1. hydroxylated α-cristobalite SiO₂(101) (single silanols, 4.9 OH/nm²), C atom (in C6H20InN3; bonded to 3 H and N; 1.5 Å above the adsorbate-free surface's top heavy atom; one of 5 alike) of reacted In(NMe2)3 (turned into C6H20InN3 (with H2 from the slab, on O)), 0.61 nm⁻² coverage: PBEsol ΔSCF on r2SCAN+rVV10 geometries (remark: not checked against measurements; other products may be lower) core-level C 1s binding-energy shift (relative to C bonded to 3 H and N in gaseous In(NMe2)3) 1.06 eV